First-principles data

compound; space group; system; theory; remark; result
reaction CCHCHCHCHC* → 2 CHCHC* on Si/Ti-terminated C54-TiSi2(131) (axes a < b < c); -; -; harmonic transition-state theory on rev-vdW-DF2; this method missed its lab check on barriers; "log10 of the forward rate constant in s⁻¹ (200 °C) 2.0; log10 of the forward rate constant in s⁻¹ (300 °C) 4.0; log10 of the forward rate constant in s⁻¹ (400 °C) 5.4; log10 of the backward rate constant in s⁻¹ (300 °C, per site at unit coverages) 1.2"
3C-SiC; F-43m; vanadium (V, which isn't a vacancy) on Si's site, 3C polytype, charge -1, spin 1, about Td symmetry, nucleus: Si with 4 C at 1.85 to 1.90 Å, 3.09 Å from the atom with the most spin, mean of 12 alike; HSE06; the isotropic part lacks core polarization; "isotropic ²⁹Si hyperfine coupling a -15.2 MHz; axial ²⁹Si hyperfine coupling b (A∥ = a + 2b) -0.84 MHz"
aminated m-HfO2(001) surface with bridging NH2 and bridging OH coverages of 3.8 and 3.8 nm⁻², respectively; -; "surface N atom (bonded to 3 H and Hf; donating an H bond to O; 0.9 Å above the adsorbate-free surface's top heavy atom) beside reacted HCOOH (split into CHO2 (on Hf) and H (on N)), θ = 0.95 nm⁻²"; r2SCAN ΔSCF on r2SCAN+rVV10 geometries; "its lab check passed, but had no case like this; the surface is metastable, as it has a lower form; other products may be lower"; core-level N 1s binding energy (from the vacuum level of the adsorbate-free surface, calibrated to one measured line) 405.19 eV
clean (110) surface of InAs; -; reaction TiCl4 → TiCl3* + Cl* (dissociative adsorption), 1.57 nm² surface cell; RPBE//r2SCAN+rVV10; not checked against measurements; "adsorption energy before reaction (negative if bound) 0.29 eV; reaction energy (from the separated reactants to the product) 0.21 eV"
zirconium boride (ZrB2); P6/mmm; vacancy-mediated Ta diffusion, on the Zr sublattice, in a pair with one Zr vacancy; RPBE on r2SCAN geometries; "not checked against measurements; may not be converged with the cell's size"; solute-vacancy binding energy (positive if they attract) 0.36 eV
dissociative ionization of gaseous As(NCO)3 to As(NCO)2⁺ + NCO + 2e⁻ by electron impact; -; -; CCSD(T)//ωB97X-D3(BJ); not checked against measurements; thermochemical threshold energy at 0 K 11.38 eV
gas-phase reaction GeH3NH2 + NH3 → GeH2(NH2)2 + H2; -; -; transition-state theory with Eckart tunneling on PW6B95-D3(BJ)//ωB97X-D3(BJ); the same calculation in ωB97M-V missed its lab check on rates; "log10 of the rate constant in cm³ molecule⁻¹ s⁻¹ (100 °C, high-pressure limit) -38.5; log10 of the rate constant in cm³ molecule⁻¹ s⁻¹ (200 °C, high-pressure limit) -33.3; log10 of the rate constant in cm³ molecule⁻¹ s⁻¹ (300 °C, high-pressure limit) -29.9; log10 of the rate constant in cm³ molecule⁻¹ s⁻¹ (400 °C, high-pressure limit) -27.4"
gaseous NiH(NO); -; -; ωB97X-D3(BJ); spin-contaminated; dipole moment 1.98 D
an extra Rh atom in amorphous ZrSiO4; -; charge 0, mean over cells' lowest sites; HSE06 on r2SCAN geometries; "not checked against measurements; a learned potential made the glass"; solution energy (against a free Rh atom) -2.18 eV
clean (100) surface of TiN; -; "reaction ZnEt* → Zn* + Et* (further dissociation; following ZnEt2 → ZnEt* + Et*; the grafted Zn is bonded to one N of the surface), 1.16 nm² surface cell"; rev-vdW-DF2//r2SCAN+rVV10; not checked against measurements; "activation barrier (from the start of the path) 0.03 eV; reverse barrier 0.20 eV"
bare GaN (10-10) substrate; -; "C atom (bonded to 3 F and C; one of 2 alike) of intact adsorbed hexafluoroacetylacetone (enol), θ = 1.01 nm⁻²"; r2SCAN on r2SCAN+rVV10 geometries; at best metastable, as a reacted form is lower; "Bader charge of C (ground state) 1.89 e; range of the initial-state C 1s shifts over the like atoms (highest less lowest) 0.12 eV"
Ru(10-10) with 1.1×10¹⁴ cm⁻² O adsorbed on the terrace; -; etch step *RuO3 + *O → RuO4(g) (the Ru is an adatom, and takes O from the terrace), 0.92 nm² surface cell; r2SCAN+rVV10; "not checked against measurements; r2SCAN+rVV10's magnetism here may be an artefact"; reaction energy (to the separated products) 7.84 eV
bare Ir(111); -; ordered monolayer of the carboxylic acid C12H25NO2 (R-COOH → RCOO* + ½ H2, R = 11-aminoundecyl), 5.24 molecules per nm², 1 per cell; rev-vdW-DF2; "this kind of calculation missed its lab check; such changes were mostly too negative"; change in work function on coating -3.21 eV
gaseous MoO(OH)3Cl; -; -; ωB97X-D3(BJ); -; dipole moment 3.07 D
clean amorphous Al2O3 surface; -; C atom (bonded to 3 H and Al, and to Al of the surface) of intact adsorbed AlMe3, θ = 0.90 nm⁻²; r2SCAN ΔSCF on r2SCAN+rVV10 geometries; "its lab check passed, but had no case like this; one small patch, and a learned potential made the glass; at best metastable, as a reacted form is lower"; core-level C 1s binding energy (from the vacuum level of the adsorbate-free surface, calibrated to one measured line) 289.93 eV
interstitial Cl in amorphous In-Ga oxide (In:Ga = 1:1); -; -; HISS; "a learned potential made the glass; not checked against measurements; a lower hop is often missed; one hop doesn't show how mobile it is"; standard deviation over sites of the lowest single-hop barrier (charge -1, Cl moves to another place) 0.67 eV
gaseous Mo(vtms)(CO)4; -; name: tetracarbonyl(vinyltrimethylsilane)molybdenum; ωB97M-V//ωB97X-D3(BJ); -; "C 2p share of the extra electron's orbital in the relaxed anion 51 %; Mo 4d share of the extra electron's orbital in the relaxed anion 22 %; O 2p share of the extra electron's orbital in the relaxed anion 13 %; share of the extra electron's orbital in the relaxed anion that lies outside the free atoms' occupied shells 6 %; root-mean-square radius of the extra electron's orbital in the relaxed anion 2.3 Å"
m-zirconium(IV) oxide; -; Ni dopant on a Zr site, N↑ − N↓ equivalent to 1 μB at q = +1 and 2 μB at q = 0; r2SCAN + one-dimensional multiphonon theory with HSE06 coupling; "the same atoms are lower as another defect; the spin is unsure; a lower electronic state was found; the host also self-traps holes; such values missed their lab check badly, and real capture can be far faster"; direct multiphonon capture cross-section at 300 K (hole capture at charge 0) 4.3e-16 cm²
Fe5/Pt(111); -; most stable 3D or vertical isomer; r2SCAN+rVV10; includes a change of the slab's own moment; "shortest Fe-Fe distance within the cluster 2.41 Å; shortest distance to a surface Pt atom 2.44 Å; net Bader charge on the cluster 2.30 e; net Hirshfeld spin moment on the cluster 17.2 μB; adhesion energy against the free cluster frozen in this shape (positive if bound) 13.12 eV"
a-InZnO (In:Zn = 2:1); -; O atom (neighbours Zn at 1.92 Å (which has 4 O), Zn at 1.93 Å (4 O), Zn at 1.95 Å (4 O), Zn at 1.99 Å (4 O)), defect-free, melt-quenched sample 3, broadened by 1 eV, energy scale aligned to the experimental peak of ZnO; r2SCAN with half a core hole; "such values missed their lab check; a learned potential made the glass"; "onset of the O K-edge absorption (where the cross-section reaches 0.25 Mb) 532.73 eV; centroid of the O K-edge absorption (over 528 to 548 eV) 538.98 eV; peak energy of the O K-edge absorption (the only peak) 535.9 eV"
GaAlSb2; P-4m2; Li on Al's site, an ordered alloy; DD-RSH-CAM; a further charge may be stable; "highest stable charge 0.00 e; lowest stable charge -2 e"
ZnSe; F-43m; in tension along [111], other stresses relaxed; r2SCAN; -; "shortest Zn-Se distance (among the unstrained crystal's neighbours, at the highest stress) 2.46 Å; longest Zn-Se distance (among the unstrained crystal's neighbours, at the highest stress) 2.75 Å"
amorphous multicomponent oxide with In, Ga and Zn cations in a mole ratio of 2:1:2; -; "O atom (bonded to 3 In and 1 Ga; 2.96 Å from the defect) at an O vacancy (charge 0; the missing O was bonded to 2 In and 1 Ga; nearest metals In at 1.5 Å, In at 2.0 Å, Ga at 2.1 Å, Ga at 3.2 Å and Zn at 3.4 Å)"; HSE06 on r2SCAN geometries; "such values missed their lab check; a learned potential made the glass"; quadrupole coupling C_Q of ¹⁷O 2.73 MHz
one additional H atom incorporated in an amorphous Ta50C25N25 matrix; -; in one cell, at the highest saddle of the easiest endless path, with nearby atoms Ta 1.74, Ta 1.75, N 1.89, Ta 2.06 Å away, without zero-point energy; RPBE on rescaled r2SCAN geometries; "not checked against measurements; for H in metallic glasses such barriers are mostly above the measured ones; a learned potential made the glass"; "activation energy of permeation (per atom, from H2 gas) 1.12 eV; activation energy of diffusion 1.49 eV"